DFT results

With r2SCAN, we obtain for Sn substituting for Cr (next to 4 Cr and 4 Ti) in TiCr2Mn (F-43m) (1 in 16) a density of states within about 0.4 eV of the Fermi energy of 0.741 states/eV per atom.